Computed values

A film, in (11$\bar{2}$0) orientation, of NiF$_3$ (with a thickness of about 10 Å) was studied in HSE, where its electron affinity χ equals 8.76 eV.

A 2D form of Bi$_2$Sb$_4$STe$_8$ [Cm] (2-layer) was studied in r2SCAN+rVV10, where its calculated bandgap energy equals 0.60 eV.

CsRbIn$_2$Br$_4$ [C2] was studied in MACE-MPA-0 (machine-learned potential) (remark: doubtful: it relaxed to a cell whose proportions differ from the given one's by over 8%), where its mean atomic volume equals 44.7 Å3/atom.

Within GGA-PBEsol, the (100) surface of GaAlAsSb [Pmm2] (10.5 Å film) is found to have an electron affinity χ of 4.39 eV.

Within GAM, Co2PtNi [P4/mmm] is found to have a density of states within about 0.4 eV of the Fermi energy of 1.145 states/eV per atom, a spin polarization P close to the Fermi level of -75.17 % and a largest local spin magnetic moment μ$_{spin}$ of 1.983 μB.

Bismuth substituting for titanium (Bi$_{\mathrm{Ti}}$) in cubic TiAl$_3$ (site fraction 1/8) was studied in r²SCAN, where its substitution energy equals 4.73 eV.

Ti2VIr [Fm-3m] was studied in GGA-PBEsol, where its net magnetic moment μ equals 0.34 μB per atom.

Within r2SCAN+rVV10, the neutral nickel vacancy (V$_{\mathrm{Ni}}$) (5-fold site) in Ca$_2$Ni$_3$CuGa$_4$ [P$\bar{4}$m2] (30-site supercell) is found to have a density of states within about 0.4 eV of the Fermi energy of 0.533 states/eV per atom.

The (0001) face of RhCu$_2$ [P$\bar{3}$m1] (thickness t = 6.3 Å) was studied in GGA-PBEsol, where its surface energy σ equals 1.88 J/m2.

Nickel substituting for copper (Ni$_{\mathrm{Cu}}$) in Hf$_4$CuP [P4/mcc] (site fraction 1/4) was studied in HSE12s, where its density of states within about 0.4 eV of the Fermi energy equals 0.681 states/eV per atom.

InAg$_8$Te$_6$ [P1] (two solute atoms near each other) was studied in GGA-PBEsol, where its shortest In–In distance equals 3.735 angstrom.

Within PBEsol+DMFT, ruthenium substituting for manganese (Ru$_{\mathrm{Mn}}$) in MnSn$_2$ [I4/mcm] (Ru doping level: 12.5%) is found to have a maximum long-time d-shell magnetic moment in the paramagnetic phase of 2.729 μB and a largest instantaneous d-shell magnetic moment of 3.073 μB.

Within DFT-LDA, the (110) surface of NbIr8 [I4/mmm] (5.8 Å film) (remark: doubtful: it includes the strain energy of another functional's geometry) is found to have a surface energy σ of 3.59 J/m2.

Within GGA-PBEsol, the (11$\bar{2}$0) face of ordered Cd$_{0.75}$Hg$_{0.25}$Te [P3m1] (thickness t = 9.2 Å) is found to have an ionisation energy of 5.31 eV.

PdPt$_{19}$Al$_{12}$ [Cm] was studied in GGA-PBEsol, where its density of states within about 0.4 eV of the Fermi energy equals 0.292 states/eV per atom.

The (010) face of Ru$_5$Rh [Cm] (thickness t = 4.0 Å) was studied in GGA-PBEsol, where its density of states within about 0.2 eV of the Fermi energy equals 1.624 states/eV per atom.

Hf$_2$MoRu [P4/mmm] was studied in r2SCAN+rVV10, where its density of states within about 0.4 eV of the Fermi energy equals 0.836 states/eV per atom.

The (100) face of VAu [P2$_1$/m] (thickness t = 10.9 Å) was studied in GGA-PBEsol, where its E$_{vac}$ − E$_F$ equals 4.39 eV.

Neutral palladium on the selenium site (Pd$_{\mathrm{Se}}$) in 1T-PdSe$_2$ (27-site supercell) was studied in r2SCAN+rVV10, where its density of states within about 0.4 eV of the Fermi energy equals 0.377 states/eV per atom.

The (110) face of La$_3$Ag$_2$Zn [P4/mmm] (thickness t = 10.6 Å) was studied in GGA-PBEsol, where its surface energy σ equals 0.87 J/m2.

Within HSE, aluminum substituting for cadmium (Al$_{\mathrm{Cd}}$) (next to 1 Se and 3 Te) in Cd$_3$ZnSeTe$_3$ [Pmm2] (site fraction 1/12) is found to have a calculated largest E$_g$ near the Fermi energy of 1.433 eV and a calculated E$_{gap}$ (HOMO-LUMO) of 0.000 eV.

The neutral carbon vacancy (V$_{\mathrm{C}}$) (5-fold site) in ordered Cs$_{0.5}$Na$_{0.5}$C [Pbcm] (32-site supercell) was studied in r2SCAN+D3(BJ) (remark: doubtful: differences from other cells or methods may come from unequal k-meshes, smearings or other settings), where its largest local spin magnetic moment μ$_{spin}$ equals 1.454 μB.

Within r2SCAN+SOC, HfTi5AlC3 [R3m] is found to have a density of states within about 0.4 eV of the Fermi energy of 0.470 states/eV per atom.

The (100) face of IrPtNi$_2$Al$_4$ [I4mm] (thickness t = 10.1 Å) was studied in DFT-LDA (remark: doubtful: it includes the strain energy of another functional's geometry), where its surface energy σ equals 1.82 J/m2.

Neutral titanium on the hafnium site (Ti$_{\mathrm{Hf}}$) in Hf$_2$TiS$_2$Se$_4$ [P$\bar{3}$m1] (36-site supercell) was studied in r2SCAN+D3(BJ) (remark: doubtful: the average over energy may be far from the value at the Fermi level itself, and can even change the other way), where its density of states within about 0.4 eV of the Fermi energy equals 0.224 states/eV per atom.

Zn$_2$SnSiN$_4$ [Pmn2$_1$] was studied in GGA-PBEsol, where its enthalpy of formation equals -0.46 eV/atom.

Within BEEF-vdW, the neutral molybdenum vacancy (Vac$_{\mathrm{Mo}}$) (site 1 of 2) in WMo$_2$VTe$_8$ [P3m1] (36-site supercell) (remark: doubtful) is found to have a net spin magnetisation per cell of 3.082 μB.

The neutral calcium vacancy (V$_{\mathrm{Ca}}$) in Ca$_2$Cu$_3$AlGe$_4$ [P$\bar{4}$m2] (30-site supercell) was studied in AM05, where its density of states within about 0.4 eV of the Fermi energy equals 0.312 states/eV per atom.

The neutral silver vacancy (V$_{\mathrm{Ag}}$) (site 2 of 9) in Ag$_9$Cu$_3$Sn$_4$ [Pm] (32-atom supercell, referenced to the pure elements) was studied in HSE (remark: doubtful: it includes the strain energy of another functional's geometry), where its formation enthalpy equals 0.53 eV.

Ca2Pd6Si [R-3m] was studied in r²SCAN, where its mean atomic volume equals 17.5 Å3/atom.

A neutral lithium interstitial defect (Li$_{\mathrm{i}}$) in Ag$_3$As$_2$O$_8$ [P$\bar{1}$] (26-site supercell) was studied in r²SCAN, where its density of states within about 0.4 eV of the Fermi energy equals 0.292 states/eV per atom.

CrPO$_5$ [Cc] was studied in r²SCAN, where its calculated largest E$_g$ near the Fermi energy equals 1.310 eV and its calculated E$_{gap}$ (HOMO-LUMO) equals 1.310 eV.